Computed values

At the DFT (r2SCAN) level, Ru-for-Mo substitution at the CSL interface of tetragonal MoSi2(110) and TiN(111) (Ti-terminated) (one solute per 0.71 nm² of interface, lattice-matched at 4:9 surface cells with a 0.1° twist, mismatch strain of 0.9% and 0.6% taken up by TiN) (remark: not checked against measurements; an idealized interface, with no sites tried inside the TiN; the conductor would break within itself first) shows an energy to move a solute from a substitutional site in bulk MoSi2 to the MoSi2 fracture surface (negative if bound) of -1.66 eV.